Computed values

At the MS0 level, Mn<sub>2</sub>FeCoAl<sub>8</sub> (space group I4/mmm, #139) shows a density of states within about 0.4 eV of the Fermi level of 0.281 states/eV per atom, a spin polarisation near the Fermi level of -9.92 % and a largest spin moment on one atom of 0.979 μB.

At the DFT-PBEsol level, trigonal barium silicide shows a density of states within about 0.4 eV of the Fermi level of 0.352 states/eV per atom, a shear modulus (Hill average) of 40.82 GPa, a Young's modulus (Hill average) of 98.91 GPa, an elastic constant C11 of 123.7 GPa, an elastic constant C12 of 38.37 GPa and an elastic constant C13 of 31.36 GPa.

At the DFT-r2SCAN level, ZrNbMoN<sub>3</sub> (space group P-3m1, #164) shows a density of states within about 0.4 eV of the Fermi level of 0.397 states/eV per atom.

At the DFT-PBEsol level, Sn<sub>2</sub>Cd<sub>4</sub>SeTe<sub>5</sub> (space group P3m1, #156) (at the lattice parameters of Sn<sub>2</sub>Ge<sub>4</sub>SeTe<sub>5</sub>) (remark: doubtful) shows a density of states within about 0.4 eV of the Fermi level of 0.265 states/eV per atom.

According to SOGGA11, Sc<sub>2</sub>InP (space group C2/m, #12) has a density of states within about 0.4 eV of the Fermi level of 0.554 states/eV per atom.

At the DFT-r2SCAN level, Fe2SiGe (space group P4/mmm) shows a density of states within about 0.4 eV of the Fermi level of 0.378 states/eV per atom, a highest zone-centre vibration of the computed cell of 357.0 cm⁻¹ and an energy of mixing from FeSi and FeGe in the Pm-3m structure of 44.67 meV/atom.

At the LDA (VWN) level, BaCaSi4 (space group C2221) shows a density of states within about 0.4 eV of the Fermi level of 0.243 states/eV per atom.

According to MS0, B2 ScRu (space group Pm-3m) has a density of states within about 0.4 eV of the Fermi level of 0.851 states/eV per atom.